We ran r2SCAN on HSE06 geometries on the complex formed by manganese on the gallium site and interstitial nitrogen in gallium mononitride (charge -1, spin 2, about Cs symmetry, nucleus: Ga with 4 N at 1.92 to 1.96 Å, 3.19 Å from the atom with the most spin, mean of 2 alike) (remark: the isotropic part lacks core polarization; in a test radical the isotropic part was over 25% off the all-electron value) and found that its gallium-69 contact hyperfine constant is 14.2 MHz and its b(⁶⁹Ga) (axial hf term, A∥ = a + 2b) is 0.78 MHz.